crystal & system & method & remark & result \\
\hline
freestanding HfO₂ membrane with (111) faces and 5 cation layers, derived from the polar oIII polymorph (Pca2_1) & c-axis polarization, 1 × (+O²⁻ at the positive face, −O²⁻ at the negative face) per 45 Å² & r2SCAN+rVV10 & not checked against measurements & relaxation of the metal-layer spacing d_1,2 compared with the bulk crystal (first layer on the positive side of the polarization) -0.6 %; relaxation of the metal-layer spacing d_4,5 compared with the bulk crystal (first layer on the positive side of the polarization) -0.5 % \\
α-cristobalite SiO2(101) with 4.9 single silanols per nm² & reaction O-TiBr3* + H2O → O-TiBr2(OH)* + HBr (co-reactant's ligand exchange; following O-H* + TiBr4 → O-TiBr3* + HBr; the grafted Ti is bonded to one O of the surface), 1.63 nm² cell & r2SCAN+rVV10 & - & zero-point correction to the barrier height measured from the adsorbed reactants -0.16 eV; ΔZPE (separated reactants → transition state) -0.03 eV; change in zero-point energy upon adsorption, before any reaction 0.14 eV; zero-point energy correction to the reaction energy (separated reactants to separated products) -0.06 eV \\